Computed values

* Ti substituting for Si at the coincidence interface of C54 TiSi2(001) with Ti-terminated TiN(111), one antisite atom per 1.38 nm², matched at 7:19 surface cells, rotated by 4.2°, TiN strained by -3.1% and -3.6%, with a the shortest axis and c the longest: r²SCAN (remark: not checked against measurements; an idealized interface, with no sites tried inside the TiN; a lower, rearranged form isn't counted; may not be fully relaxed; the host has moments that may be an artifact; the interface was relaxed in a higher electronic state; the conductor would break within itself first) free-surface segregation energy from a substitutional site in bulk TiSi2 (negative if bound) (antisite atom on the TiN fracture surface) 0.10 eV